clean amorphous Al₂O₃ surface, surface Al atom (bonded to 3 O, and to N of the adsorbate; 0.2 Å below the adsorbate-free surface's top heavy atom) beside intact adsorbed aniline, θ = 0.90 nm⁻² | PBEsol ΔSCF on r²SCAN+rVV10 geometries (remark: one small patch, and a learned potential made the glass) | Al 2p3/2 binding energy shift relative to the substrate peak -0.59 eV